DFT results

formula, space group, system, theory, remark, result
4H-CSi, -, "C_i–C_i pair, 4H polytype, charge +1, spin 1/2, about Cs symmetry, nucleus: C with 2 C at 1.32 to 1.43 Å and 2 Si at 1.81 to 2.06 Å, part of the defect, 1.32 Å from the atom with the most spin", hybrid DFT (HSE06), -, A_iso(¹³C) -21.1 MHz; axial component b of the carbon-13 hyperfine tensor (A∥ = a + 2b) 18.2 MHz; N↑ − N↓ in the atom's Voronoi cell 0.118 electrons; integrated p spin density inside the atomic PAW sphere 0.078 electrons
surface decomposition of CH3C* to CH2C* + H* on the Si termination of TiSi2(111) in the C54 phase, -, -, RPBE//rev-vdW-DF2, not checked against measurements, reaction energy for separately adsorbed reactants and products 0.30 eV
CFC(O)O_ads on copper (111), -, -, rev-vdW-DF2, -, total net Bader charge summed over the adsorbate atoms -1.03 e; ΔΦ_ads at an area of 0.9 nm² per adsorbate 1.15 eV; wavenumber of the stiffest harmonic adsorbate mode 1681 cm⁻¹
Rh, Fm-3m, "free-standing 1.21 nm thick (110) film, 9 monolayers", RPBE on rescaled r2SCAN geometries, functionals differ widely on its moments, "g(EF), electronic density of states per atom at the Fermi level 1.73 states/(eV atom)"